First-principles data

Within r²SCAN, the point defect N_i in beta-Ga2O3 (N↑ − N↓ equivalent to 1 μB at q = 0 and 0 μB at q = -1, higher-lying local minimum at q = -1) is found to have a generalised configuration coordinate offset ΔQ between the 0 and -1 charge states of 3.15 amu^½ Å and a largest atom displacement on changing charge state, 0/-1 of 0.42 Å.
The point defect S_O in monoclinic HfO2 (3-coordinate O site, mean O–Hf bond length 2.08 Å, spin-only moments 0 μB (charge +6) and 1 μB (charge +5), charge +6 in a higher-lying local minimum) was studied in HSE (remark: it has rearranged away from the named sites; the same atoms are lower as another defect; one charge is never the lowest (negative U); an unsure charge correction), where its generalised configuration coordinate offset ΔQ between the +6 and +5 charge states equals 5.79 amu^½ Å and its largest atom displacement on changing charge state, +6/+5 equals 0.78 Å.